DFT results

1. NEt3 adsorbed on bare Co(0001), intact molecule, surface coverage 1.19 nm^-2: rev-vdW-DF2 d_min(N_ads-Co_surf) 2.36 angstrom